Computed values

Within r2SCAN meta-GGA, Na8SnSi6O18 in R-3m is found to have an in-plane (ab) electron effective mass of 0.49 m₀ and an electron effective mass along c of 0.54 m₀.
Within r2SCAN+U+rVV10, TlScVCl6 in P-31c is found to have an in-plane (ab) electron effective mass of 7.0 m₀ and an electron effective mass along c of 4.5 m₀.
the sodium lithium niobium nitride NaLi₂Nb₃N₆ in C2/m, monoclinic was studied in r2SCAN meta-GGA, where its b-axis electron effective mass equals 0.54 m₀, its electron effective mass m_e* at 23° to [101] equals 0.57 m₀ and its electron effective mass m_e* at 18° to [101̄] equals 1.0 m₀.
the calcium lanthanum copper telluride CaLaCuTe₃ in Cmcm, orthorhombic was studied in r2SCAN+rVV10, where its electron effective mass along [100] equals 0.37 m₀, its electron effective mass along c equals 1.1 m₀ and its b-axis electron effective mass equals 1.4 m₀.
Within r2SCAN meta-GGA, NaMoO₆I in P2₁, monoclinic is found to have a b-axis electron effective mass of 0.60 m₀ and an electron effective mass along [100] of 0.65 m₀.
Within r2SCAN meta-GGA, CsTlSe₂O₈ in R3̄, rhombohedral is found to have an in-plane (ab) electron effective mass of 0.62 m₀ and an electron effective mass along c of 1.3 m₀.
Within r2SCAN meta-GGA, TiPuO₃Cl in C2/m, monoclinic is found to have a b-axis electron effective mass of 2.8 m₀, a m_e* (10° from [100]) of 13 m₀ and an electron effective mass at 10° from the normal to the ab plane of 43 m₀.
SrCa2Ti2O7 in I4/mmm was studied in r2SCAN meta-GGA, where its in-plane (ab) electron effective mass equals 0.44 m₀.
Within r2SCAN+rVV10, the rubidium thallium technetium bromide RbTlTcBr₆ in C2/c, monoclinic is found to have a m_e* (13° from [100]) of 5.8 m₀ and an electron effective mass at 13° from the normal to the ab plane of 22 m₀.
Within r2SCAN+rVV10, Na₂SrMgBi₂ intermetallic in Pmc2₁, orthorhombic is found to have an electron effective mass along c of 0.061 m₀, an electron effective mass along [100] of 0.074 m₀ and a b-axis electron effective mass of 0.079 m₀.
Within r2SCAN meta-GGA, barium pyroborate in P2₁/c, monoclinic is found to have an out-of-plane (⊥ ab) electron effective mass m* of 0.52 m₀, a b-axis electron effective mass of 0.56 m₀ and an electron effective mass along [100] of 0.61 m₀.
Within r2SCAN+U, SrZnVP₂O₈ in P1̄, triclinic is found to have a m_e* (12° from [100]) of 0.45 m₀, a m_e* at 14° from the (010) plane normal of 0.53 m₀ and an electron m* at 17° relative to the c axis of 0.65 m₀.